Simulation summary

When a neutral La-site vacancy (6-fold site) in La$_{5}$Ga$_{2}$Sn (space group I4/mcm, No. 140) (32-atom cell, from the pure elements) is calculated with r2SCAN, the formation enthalpy is 1.7 eV.
We ran r2SCAN+D3(BJ)-ATM on a neutral N-site vacancy (site 8 of 8) in YSc$_{6}$InN$_{8}$ (space group R3m, No. 160) (48-atom cell, from the pure elements) (remark: doubtful: it includes the strain energy of another functional's geometry) and found that its formation enthalpy is 3.8 eV.
When neutral interstitial Cd in Cd$_{5}$ZnS$_{3}$Se$_{3}$ (space group Pm, No. 6) (24-atom cell, from the pure elements) is calculated with r2SCAN, the formation enthalpy is 2.7 eV.
We ran PBEsol on a neutral S-site vacancy in Cu$_{3}$TeS$_{3}$F (space group R3m, No. 160) (32-atom cell, from the pure elements) and found that its formation enthalpy is 1.5 eV.